First-principles data

We ran the study of a defect (r2SCAN, against HSE06's band edges, with one trapped carrier's self-interaction removed) on a substitutional Ga impurity at the Ge site (Ga<sub>Ge</sub>) in orthorhombic Ag<sub>2</sub>GeO<sub>3</sub> (P2<sub>1</sub>2<sub>1</sub>2<sub>1</sub>) and found that its defect's formation energy in mid-gap, under the growth that favours it is 0.88 eV.